compound	case	theory	remark	²⁹Si Fermi contact term [MHz]	anisotropic ²⁹Si hyperfine constant b (A∥ = a + 2b) [MHz]
Si	interstitial W, charge +1, spin 1/2, about C3v symmetry, nucleus: Si with 4 Si at 2.34 to 2.47 Å and 1 W at 2.44 Å, 2.44 Å from the atom with the most spin, mean of 3 alike	HSE06	sensitive to the k-mesh; the isotropic part lacks core polarization	7.44	-1.43